Computed values

fergusonite LuNbO₄ in C2/c, (010) surface plane, 16.2 Å film by DFT (PBEsol) -> γ_surf 1.34 J m⁻²